DFT results

rev-vdW-DF2 run on decomposition of surface-bound CH2CH(CH)O to surface-bound CH2CH(C)O and hydrogen adatom on Mo(321) (remark: this method missed its lab check) finished: activation barrier from the adsorbed reactant = 0.33 eV
RPBE//rev-vdW-DF2 run on the reaction CH* → C* + H* on Ru(10-11) finished: activation barrier from the adsorbed reactant = 0.97 eV
rev-vdW-DF2 run on surface reaction CH3N(CH2)CH2CH2N(CH3)CH3_ads → CH3N(CH)CH2CH2N(CH3)CH3_ads + H_ads on CoAl(110), Al/Co termination (remark: this method missed its lab check) finished: activation barrier from the adsorbed reactant = 0.24 eV
RPBE//rev-vdW-DF2 run on decomposition of surface-bound Rh(CH2CHCH2)3 to surface-bound Rh(CH2CHCH2)2(CH2CHCH) and hydrogen adatom on Rh(111) (remark: it probably has a faster way to split; the reactant is unbound in this method, so this means little) finished: activation barrier from the adsorbed reactant = 0.87 eV
RPBE//rev-vdW-DF2 run on dissociation of adsorbed SiCl2N(CH3)2 into adsorbed N(CH3)2 and SiCl2 on the Si-terminated NiSi2(111) surface finished: activation barrier from the adsorbed reactant = 0.80 eV
rev-vdW-DF2 run on reaction Ir(cyclo[CCH2CH2CHCHCH2CH2CH])(MeCp)* → Ir(MeCp)* + cyclo[CCH2CH2CHCHCH2CH2CH]* on Ir(111) (remark: this method missed its lab check; only an estimate, as no saddle converged) finished: activation barrier from the adsorbed reactant = 1.78 eV
r2SCAN+rVV10//rev-vdW-DF2 run on the reaction cyclo[CH2CH2CH2CH2CHCH]* → cyclo[CH2CH2CH2CHCHCH]* + H* on Si-terminated Mo3Si(110) (remark: the same calculation in rev-vdW-DF2 missed its lab check) finished: activation barrier from the adsorbed reactant = 0.49 eV, energy of the transition state relative to the gas-phase reactant = -0.19 eV
RPBE//rev-vdW-DF2 run on conversion of adsorbed cyclopentadiene to surface-bound cyclopentadienyl and atomic hydrogen on the Ni/Si-terminated (111) face of NiSi finished: activation barrier from the adsorbed reactant = 0.86 eV, energy of the transition state relative to the gas-phase reactant = 0.09 eV
RPBE//rev-vdW-DF2 run on SiI2CH2CHCH2(ads) → SiICH2CHCH2(ads) + I(ads) on Si-terminated IrSi(011) (axes b < a < c) (remark: the saddle has no imaginary mode on a rigid slab) finished: activation barrier from the adsorbed reactant = 0.14 eV
rev-vdW-DF2 run on elementary step MoO(NH3)Cl4* → MoOCl4* + NH3* on the Mo/N termination of β-Mo2N(001) (remark: this method missed its lab check; only an estimate, as no saddle converged; further bonds break past the saddle) finished: activation barrier from the adsorbed reactant = 0.39 eV
optB88-vdW//rev-vdW-DF2 run on Si3H8* ⟶ SiH3SiH2SiH2* + H* at the Ni-terminated (100) facet of δ-phase Ni2Si (lattice constants b < a < c) (remark: the same calculation in rev-vdW-DF2 missed its lab check; an adsorbate has partly split; the barrier may be too low, as DFT didn't follow the whole path; it probably has a faster way to split) finished: activation barrier from the adsorbed reactant = 0.03 eV
optB88-vdW//rev-vdW-DF2 run on decomposition of surface-bound PtO2 to surface-bound PtO and oxygen adatom on Pt(111) (remark: the same calculation in rev-vdW-DF2 missed its lab check) finished: activation barrier from the adsorbed reactant = 1.10 eV, energy of the transition state relative to the gas-phase reactant = -1.86 eV